Simulation summary

crystal	symmetry	theory	remark	result
α-eucryptite (LiAlSiO4)	R3	r²SCAN	signs depend on the cell's orientation	piezoelectric stress constant (e11) 0.00 C m⁻²; piezoelectric stress constant (e14) 0.00 C m⁻²; piezoelectric stress constant (e15) -0.04 C m⁻²; piezoelectric stress constant (e22) 0.02 C m⁻²; piezoelectric stress constant (e31) -0.06 C m⁻²; piezoelectric stress constant (e33) 0.13 C m⁻²
Y3AgO6	P-1	r²SCAN	-	phonon frequency ω of the mode with the highest Raman intensity 594 1/cm; strongest Raman peak area as % of total spectral area 62; Raman efficiency (strongest line) 5600 ×10⁻⁹ per cm per sr; combined scattering efficiency of all Raman-active modes 8900 ×10⁻⁹ per cm per sr; average ion-clamped dielectric constant 5.18
Y3ScO6	No. 148	r²SCAN	-	ion-clamped dielectric constant 3.86; ionic permittivity 9.25; refraction index 1.96; linear birefringence 0.020; reflectivity below the band gap 0.106; electronic dipole polarizability 16.4 Å³ per formula unit
CuCrP2Se6	C2	HSE06	-	ion-clamped dielectric constant 8.70; refraction index 2.95; linear birefringence 0.935; reflectivity below the band gap 0.244; electronic dipole polarizability 38.1 Å³ per formula unit